## the gas-phase dissociation HfOCl⁻ → HfCl + O⁻
ωB97M-V//ωB97X-D3(BJ) results
remark: not checked against measurements
dissociation energy D_0: 7.83 eV

## Zn and Ge co-doped wurtzite AlN (8.33% and 8.33% of cation sites, respectively), cell and ions relaxed to zero stress, single Al40Zn4Ge4N48 SQS cell
PBEsol results
open-circuit longitudinal sound velocity along the c axis: 9.96 km s⁻¹

## V_O defect in the interface region of a-Al2O3 on a-InGaZnO4, interface 1, depth 2.0 Å into a-Al2O3, CN(Al) = 2, CN(In) = 1
r2SCAN results
remark: one site in one model; one charge is only metastable; the same calculation in HSE06 missed its lab check
(+1/0) charge transition level above the a-InGaZnO4 VBM: 1.56 eV

## gas-phase EI fragmentation CrOCl4 + e⁻ → [CrOCl3]⁺ + Cl + 2e⁻
r2SCAN-D4//ωB97X-D3(BJ) results
remark: not checked against measurements; the double hybrid and the other functionals disagree
0 K thermochemical threshold energy: 10.38 eV

## breaking of the Si-Ge bond in a cluster model of SiGe, SiH(GeH3)(SiH3)-GeH3, on reaction with HF2⁻ in the aqueous phase, with 3 extra explicit water molecules and 1 M etchant, via an associative route
LC-ωPBE-D3(BJ)/SMD//B3LYP-D4 results
remark: this method missed its lab check
Gibbs free energy of association of the separated reactants into the reactant complex at 25 °C: 31.3 kJ mol⁻¹
Gibbs energy of activation Δ‡G for TS1 measured from the isolated reactants (formation of the Si-F bond, 25 °C): 70.3 kJ mol⁻¹
Gibbs free energy of the first intermediate (adduct) relative to the separated reactants at 25 °C: 71.3 kJ mol⁻¹
G(INT2) − G(separated reactants) at 25 °C (bond broken, new group on the center): 112.6 kJ mol⁻¹
free energy at 25 °C of the third activated complex (2 hydrogen transfers) with the separated reactants taken as zero: 113.1 kJ mol⁻¹
product-complex free energy at 25 °C, referenced to the free reactants: -19.3 kJ mol⁻¹

## unsupported 6-cation-layer ZrO2 (100) slab cleaved from the antipolar Pbca phase, -1.5% biaxially strained bare slab, indexed to a 10.1 × 5.3 × 5.1 Å cell
HSE06 on r2SCAN+rVV10 geometries results
remark: this method missed its lab check; the k-mesh can miss a band edge
ionization energy (IE) from the bulk VBM to the mean vacuum level of the two faces: 8.40 eV

## ZB gallium(III) arsenide, antisite Ga on the As sublattice (Ga_{As}), charge -2, atom: Ga with 4 Ga at 2.36 Å, part of the defect
r2SCAN results
Ga Bader charge q (ground state): -0.05 e
defect-induced change in the Bader charge on gallium: -0.72 e

## hydrogenated a-SiCN containing 21 atom % H (Si46N32C26H28 supercell), one Kr atom, most stable site in a single supercell, center 2.22 Å from the nearest unperturbed host atom, shortest guest–host distance d(Kr–H) = 2.28 Å
r2SCAN on r2SCAN+rVV10 geometries results
remark: not checked against measurements; the glass is a bond-switching model
ΔE_sol (free gas → dissolved state, negative if exothermic): 0.69 eV

## pre-reactive complex in the gas-phase reaction of AlCl3 with CH3CH(CH3)OH forming Al(CH3CH(CH3)O)Cl2 and HCl, total electron spin 0
ωB97X-D3(BJ) results
relative entropy at 298 K and 1 bar (vs. separated reactants): -159.3 J/(mol K)
net charge of the first reactant fragment from Hirshfeld population analysis: -0.34 e

## Si2N2O (Cmc21), P on Si's site, charge -2, spin 1/2, about C1 symmetry, nucleus: N with 2 Si at 1.72 Å and 1 P at 1.76 Å, 1.76 Å from the atom with the most spin
DD-PBE0 on HSE06 geometries results
remark: this charge is never the stable one
a_iso(¹⁴N): 1.65 MHz
¹⁴N dipolar HFCC A_dip (A∥ = A_iso + 2A_dip): 2.67 MHz
e²Qq/h (¹⁴N): -2.77 MHz
Voronoi spin population of the atom: 0.060 electrons

## antipolar orthorhombic (Pbca) ZrO2 with Si on 6.25% of the cation sites, stress-free, one quasi-random Zr30Si2O64 cell
HSE06 on r2SCAN+rVV10 geometries results
remark: not checked against measurements
highest occupied state relative to that of the ferroelectric Pca2_1 phase (anion alignment): 0.08 eV
E_CBM − E_CBM(polar Pca21 phase), aligned at the anions: -0.26 eV

## rutile TiO2, (100) film strained 25% of the way to the lattice of RhO2, space group Pnnm, the ideal rutile cell's axes, single domain at 0 K and fixed strain
r2SCAN+rVV10 with PBEsol's Born charges and ε∞ results
remark: this method missed its lab check; functionals disagree on whether it's polar; undoped rutile TiO2 comes out much too soft
relative permittivity normal to the film between −1 and +1 MV/cm: 247
P_ind normal to the film (E = 1 MV/cm): 21.81 μC/cm²
energy stored per unit volume at a through-thickness field of 1 MV/cm: 9.01 J/cm³

## CH2CCH2 adsorbed on the Mo(111) surface
r2SCAN+rVV10//rev-vdW-DF2 results
remark: the same calculation in rev-vdW-DF2 missed its lab check
E_ads (negative if bound): -2.91 eV
formation energy with CH4(g) and H2(g) as reference states: 2.29 eV

## dissociation of GaF2Cl into GaF2 and Cl in the gas phase
ωB97M-V//ωB97X-D3(BJ) results
remark: not checked against measurements
bond dissociation energy at 0 K: 4.09 eV

## adsorbate-free monoclinic WO3(001) surface, ordered monolayer of the amine C4H11N (R-NH2 → RNH2*, R = butyl), 3.69 molecules/nm², 2 per cell
rev-vdW-DF2 results
remark: this kind of calculation missed its lab check; such tilts were far too large
tail tilt ⟨θ⟩ from the surface normal: 37 degrees

## Rh adatom on Cu(110)
r2SCAN+rVV10 results
closest Cu separation at the diffusion saddle point (lowest-barrier hop): 2.35 Å
height above the topmost atom of the clean surface at the saddle point of the lowest-barrier hop: 1.13 Å
Bader partial charge at the lowest-barrier hop's transition state: -0.31 e
Hirshfeld spin moment (absolute value) of the diffusing adatom at the top of the lowest hopping barrier: 0.00 Bohr magnetons